DFT results

compound & method & remark & calculated gap without tail states [eV] \\
\hline
a-As54Te46 & HSE06 & a learned potential made the glass & 1.34 \\
a-Ga12Ge33S40Si15 & HSE06 & a learned potential made the glass & 2.00 \\
amorphous Ge24As18S58 & HSE06 & a learned potential made the glass & 2.64 \\
amorphous As27Ge18Si10S45 & r2SCAN+D3 & a learned potential made the glass & 1.83 \\
a-S85Si15 & HSE06 & a learned potential made the glass & 3.45 \\
a-As27Sb18Se9.9Te45.1 & HSE06 & a learned potential made the glass & 1.37 \\
a-Ga15Ge35S50 & HSE06 & a learned potential made the glass & 2.19 \\
a-Ga15Ge34S40Si11 & HSE06 & a learned potential made the glass & 1.93 \\
a-As24Ge11.5Sb13Te51.5 & r2SCAN+D3 & a learned potential made the glass & 0.98 \\
a-As27Ge7S66 & HSE06 & a learned potential made the glass & 2.88 \\
a-As0.4Sb0.1Se0.5 & HSE06 & a learned potential made the glass & 2.05 \\
a-Ge19S64.2Sb8Te8.8 & r2SCAN+D3 & a learned potential made the glass & 1.98 \\
a-As19Ge7S67Sb7 & HSE06 & a learned potential made the glass & 2.76 \\